elemental silicon-I, nitrogen on a lattice site adjacent to platinum on a lattice site, spin state with total moment 0 μB for defect charge +1 and 1 μB for defect charge 0
functional: DD-r²SCAN
remark: one charge is never the lowest (negative U); from an extrapolated curve; such barriers missed their lab check, and real ones can be far lower
classical activation energy for electron capture at charge +1, from the CC diagram: 0.64 eV
classical activation energy for hole capture at charge 0, from the CC diagram: 0.35 eV

4H-carborundum, arsenic replacing silicon adjacent to a hydrogen interstitial defect, Si k-site, spin moment 0 μB at q = +2, 1 μB at q = +1, not the ground-state structure at q = +2 but a metastable one
functional: r2SCAN meta-GGA
remark: one charge is never the lowest (negative U); the pair isn't bound at some charges; the carrier changes its orbital on the way; one vibration describes it poorly; such barriers missed their lab check, and real ones can be far lower
classical activation energy for hole capture at charge +1, from the CC diagram: 0.00 eV